Calculated properties

Task: estimate the EAM (force field) result for AgCu$_2$Al$_3$ [Fmm2, #42] (-0.8% (001) biaxial strain).
Answer: strain energy E$_s$ 0.615 meV/atom and mean in-plane stress (negative in compression) -0.782 GPa